Q: What does r²SCAN give for tetragonal Mn₂Pt₁₀AsP [#139]?
A: The compression modulus is 219 GPa.

Q: What does GGA-PBEsol give for cubic MgNbRuAl [#216]?
A: The compression modulus is 164 GPa.

Task: estimate the GGA-PBEsol result for Yb6O6SeS2 [P-31m].
Answer: compression modulus 137 GPa

Task: estimate the PET-OMAD-S (machine-learned potential) result for monoclinic Zn₂PbSnTe₄ [#10].
Answer: compression modulus 50 GPa

Q: What does PET-MAD-S 1.6 (machine-learned potential) give for WTa5Nb [Cm]?
A: The compression modulus is 141 GPa.

Q: What does MACE-MPA-0 (machine-learned potential) give for tetragonal HfRhNiZn [#119]?
A: The compression modulus is 169 GPa.

Q: What does MACE-MPA-0 (machine-learned potential) give for orthorhombic Ir₃RuO₈ [#71]?
A: The compression modulus is 256 GPa.

Q: What does r²SCAN give for monoclinic Co₂NiPtCu₆ [#6]?
A: The compression modulus is 185 GPa.